Computed values

We ran r²SCAN on the As$_{\mathrm{Pt}}$ defect in isoferroplatinum (FePt$_{3}$) (1 out of 24) (remark: not the ground state) and found that its lattice parameter a is 3.893 angstrom, its average distance from the dopant site to its 12 nearest neighbors is 2.761 angstrom and its per-atom volume change ΔV/V$_{0}$ is 0.266 %.

We ran r²SCAN on the Mn$_{\mathrm{Ti}}$ defect in TiPd$_{6}$In in #123 (1 out of 4) and found that its lattice parameter a is 3.952 angstrom, its cell parameter along the c axis is 7.883 angstrom, its average distance from the dopant site to its 12 nearest neighbors is 2.774 angstrom and its per-atom volume change ΔV/V$_{0}$ is 0.147 %.

We ran GGA-PBEsol on BaH$_{2}$Ni$_{3}$V$_{2}$O$_{10}$ in #166 (remark: not the ground state) and found that its lattice parameter a is 5.802 angstrom and its cell parameter along the c axis is 20.68 angstrom.

When the Ga$_{\mathrm{Pt}}$ defect (next to 3 Se and 3 Te) in Pt$_{5}$Se$_{6}$Te$_{4}$ in #164 (1 out of 20) is calculated with r2SCAN+D3(BJ), the lattice parameter a is 3.865 angstrom, the cell parameter along the c axis is 25.78 angstrom, the average distance from the dopant site to its 6 nearest neighbors is 2.684 angstrom and the per-atom volume change ΔV/V$_{0}$ is 0.086 %.